First-principles data

| Compound | Space group | Method | Result |
|---|---|---|---|
| C6H16CoN10O8 | P-1 | r2SCAN+rVV10 | net magnetic moment 0.07 μB per atom |
| ZnHgSeTe | Pmn21 | SevenNet-l3i5 (machine-learned potential) | volume 29.8 Å³ per atom |